{"compound": "ZnCdSbN3", "space_group": "Cm", "method": "SevenNet-0+D3(BJ) (machine-learned potential)", "energy of formation [eV/atom]": 0.20}
{"compound": "Ga₅In₃S₃Se₅", "space_group": "P3m1", "system": "(0001)-plane biaxial strain: +0.75%", "method": "r2SCAN+D3(BJ)", "volume [Å³/atom]": 25.4}
{"compound": "HgPbS₂", "space_group": "R-3m", "system": "at a pressure of 1.5 GPa", "method": "LDA (VWN)", "calculated band gap [eV]": 0.00}
{"compound": "Ag₂F₆Re", "space_group": "P-3m1", "method": "PBEsol", "mean electron mass [m_e]": 0.51}
{"compound": "CoMo₂Ru₄W", "space_group": "C2/m", "method": "PET-OMat-S (machine-learned potential)", "remark": "without LO-TO splitting", "top optical phonon [cm-1]": 222}
{"compound": "Al₃B₂GaN₆", "space_group": "P3m1", "system": "at a pressure of 2.5 GPa", "method": "r2SCAN", "mean electron mass [m_e]": 0.41}
{"compound": "FeNiMn2O6", "space_group": "R3", "system": "on the lattice of FeNiTi2O6", "method": "HSE06", "largest spin moment on one atom [μB]": 3.694}
{"compound": "PtS₆SnTi", "space_group": "R3", "system": "(0001)-plane biaxial strain: -1%", "method": "r2SCAN+D3(BJ)", "hole mass (harmonic mean over directions) [m_e]": 1.121, "energy relative to the unstrained cell [meV/atom]": 2.090, "mean in-plane stress, positive in tension [GPa]": -1.551}